Ni3S4 [I41/amd, no. 141] by DFT (PBEsol) -> a 6.580 Å, unit-cell parameter c 9.306 Å
NbWS4 [P-6m2, no. 187], Sb_S center (next to 3 Nb), dopant: Sb, 6.25% by DFT (LDA) -> electronic density of states near the Fermi level (within about 0.4 eV) 0.338 states/eV per atom
(010)-oriented TaMo4 surface [Fmmm, no. 69], slab thickness = 9.1 Å by DFT (PBE) -> nearest-neighbor distance averaged over all atoms 2.701 Å, extent of the slab's atomic coordinates along the surface normal 6.980 Å, shortest interatomic distance 2.675 Å
δ-TiH2, C_i^{×} center, 48 atoms/cell by r²SCAN+rVV10 -> electronic density of states near the Fermi level (within about 0.4 eV) 0.438 states/eV per atom
(001)-oriented KNaTe surface [Pnma, no. 62], slab thickness = 18.5 Å by DFT (r2SCAN) -> E_surf 0.32 J/m^2
(100)-oriented CoNiGe2 surface [Pmn21, no. 31], slab thickness = 6.8 Å by BLYP -> work function 4.24 eV
(10-10)-oriented Y2In surface [P63/mmc, no. 194], slab thickness = 9.2 Å by DFT (PBE) -> electronic density of states near the Fermi level (within about 0.2 eV) 0.942 states/eV per atom
In2NSb [R3m], (11-20) surface, 3.9 Å film by DFT (PBE) -> VBM depth below vacuum 4.91 eV
InGaSSe [R3m, no. 160] by optB86b-vdW (remark: doubtful: it includes the strain energy of another functional's geometry) -> formation energy -0.58 eV atom⁻¹
2H-WSSe [P63mc], sheet, 1 layer by AM05 (remark: doubtful) -> CBM depth below vacuum 3.92 eV
GaAlN2 [P4/mmm, no. 123] by DFT (PBE) -> calculated band gap 1.14 eV
(010)-oriented ZnSiS3 surface [Cc, no. 9], slab thickness = 5.6 Å by DFT (PBEsol) -> nearest-neighbor distance averaged over all atoms 2.098 Å, extent of the slab's atomic coordinates along the surface normal 4.010 Å, shortest interatomic distance 2.029 Å
MgCd3O4 [Pm-3m] by CHGNet 0.3.0 (machine-learned potential) (remark: doubtful: the cell and its end members may not have kept one structure) -> excess enthalpy over a mechanical mixture of Fm-3m CdO and Fm-3m MgO 93.46 meV atom⁻¹
(11-20)-oriented wurtzite InN surface, slab thickness = 3.6 Å by DFT (PBE) -> CBM depth below vacuum 4.39 eV [measured: InN (P63mc): electron affinity = 5.8 eV (approximate value)]
In3GaTe4 [P-1, no. 2] by PET-OMat-S (machine-learned potential) -> Voigt–Reuss–Hill shear modulus 17.46 GPa, E_VRH 44.59 GPa, ν_VRH 0.277, polycrystalline P-wave velocity 2.983 km/s, transverse wave speed c_T in a polycrystalline solid 1.657 km/s, Debye temperature Θ_D from the average sound velocity 176.5 K
GeSi9C4 [Cm, no. 8], P_Si center (site 4 of 9), substitution level 1/18 by DFT (r2SCAN) -> substitution energy E_sub 0.04 eV
Hg3BiSbS2Cl8 [Cm, no. 8] by rVV10 -> average volume per atom 27.2 Å³ per atom
ZnCdTe2 [R3m], neutral Te vacancy (next to 1 Cd and 3 Zn), 28-atom cell by WC -> calculated max. energy gap near E_F 1.169 eV, calculated highest occupied to lowest unoccupied eigenvalue gap 1.169 eV
MgSb2 [P21/m, no. 11] by DFT (PBEsol) -> a 4.581 Å, length of lattice vector b 4.033 Å, unit-cell parameter c 8.440 Å, density 5.713 g cm⁻³, nearest-neighbor distance averaged over all atoms 2.929 Å, lattice angle β of the conventional cell 93.08 °
(010)-oriented InAlN2 surface [Pna21, no. 33], slab thickness = 13.3 Å by DFT (r2SCAN) (remark: doubtful: it includes the strain energy of another functional's geometry) -> E_surf 1.96 J/m^2
Ni3Cu2Ag3Sn4 [P2/m, no. 10] by MACE-MPA-0 (machine-learned potential) -> incompressibility 67 GPa
CaCdSi2O6 [C2/c, no. 15], V_Cd^{×} center, 40 atoms/cell by B3LYP -> calculated max. energy gap near E_F 4.757 eV, calculated highest occupied to lowest unoccupied eigenvalue gap 0.805 eV, total spin moment per cell 2 μB, largest local magnetic moment (spin contribution) 0.322 μB
Bi2SSeTe [R3m] by HSE06@PBE -> calculated E_g^dir 0.332 eV
GeS, Sb substituting for Ge in a sheet, 25% Sb by DFT (PBEsol) (remark: doubtful) -> work function 4.04 eV
Si3Ge3N8 [Pm, no. 6], C_N center (site 5 of 8), dopant: C, 12.5% by DFT (PBEsol) -> total spin moment per cell 1 μB, largest local magnetic moment (spin contribution) 0.373 μB
Ge18SnC5 [P31m] by SevenNet-l3i5 (machine-learned potential) (remark: doubtful: it relaxed to a cell whose proportions differ from the given one's by over 8%) -> formation energy 0.43 eV atom⁻¹
WP2 [Cmc21], (100) surface, 9.5 Å film by DFT (PBE) (remark: doubtful: it includes the strain energy of another functional's geometry) -> E_surf 2.34 J/m^2
(10-10)-oriented NiPt surface [R-3m, no. 166], slab thickness = 6.2 Å by DFT (LDA) -> E_surf 2.46 J/m^2
(11-20)-oriented CuPt-ordered GaAlAs2 surface, slab thickness = 6.0 Å by PET-OMat-S+D3(BJ) (machine-learned potential) -> E_surf 0.91 J/m^2
(11-20)-oriented Pb4CdSTe4 surface [R3m, no. 160], slab thickness = 4.4 Å by DFT (r2SCAN) -> calculated E_g^dir 1.603 eV
CsRbH2 [R-3m], neutral Rb vacancy, 28-atom cell, from the pure elements by DFT (LDA) (remark: doubtful) -> formation energy 2.86 eV
Sb4SeS5 [P21/m, no. 11] by DFT (PBEsol) -> a 10.95 Å, length of lattice vector b 3.851 Å, unit-cell parameter c 11.43 Å